Computed values

crystal, system, method, remark, site-to-site standard deviation of the formation energy in charge state +1 [eV]
substitutional fluorine impurity (F_O) in low-density (5.53 g cm⁻³) amorphous InGaZnO4, "Fermi level at the conduction band minimum, against ½F2 and ½O2", HSE06 (relaxed in HSE06), a learned potential made the glass; not checked against measurements, 0.39